Calculated properties

formula, case, method, remark, "minimum segregation energy over all sites, relative to a substitutional site in bulk Cu (negative if bound) [eV]"
W at the Σ5 (210)[001] symmetric tilt grain boundary in fcc Cu, one solute atom per 0.86 nm², RPBE, the same calculation in r2SCAN missed its lab check, -0.16